Simulation summary

Task: estimate the r2SCAN+rVV10 result for CsRb3Ag2Sb2 (Pm).
Answer: effective mass of holes in a direction inclined at 8° to [101] 2.7 m0, hole eff. mass (b direction) 3.5 m0 and effective mass of holes in a direction inclined at 3° to [10−1] 6.0 m0